DFT results

TiNiAl2 (P4/mmm), (110) surface, 8.0 Å film | r2SCAN | electronic density of states near the Fermi level (within about 0.2 eV): 0.674 states/eV per atom
Ti2MoGe2Si4 (C222), (001) surface, 19.6 Å film | PBEsol | electronic density of states near the Fermi level (within about 0.2 eV): 0.547 states/eV per atom
Ti3Ni (Cmcm), (001) surface, 8.2 Å film | LDA | electronic density of states near the Fermi level (within about 0.2 eV): 1.499 states/eV per atom
alpha-ZrSi (Pnma), (110) surface, 8.3 Å film | SG4 | electronic density of states near the Fermi level (within about 0.2 eV): 0.493 states/eV per atom